{"formula": "bare MgO(100) modified by 2:1 Cl-for-O replacement (0.7/nm²)", "case": "recoil ejection of MgCl from the surface, outward-normal kick to the whole MgCl group incl. shared ligands, 4 Mg-O and 3 Cl-Mg bonds to the surface, Mg 2.45 Å below the highest atom, 1.41 nm² cell, 0 K, one trajectory, 15.18 eV recoil", "xc": "r2SCAN molecular dynamics", "rise of the MgCl (at 68.51 fs) [Å]": 3.53, "rise of the MgCl (at 85.85 fs) [Å]": 4.03, "rise of the MgCl (at 106.07 fs) [Å]": 4.50, "rise of the MgCl (at 135.38 fs) [Å]": 5.02}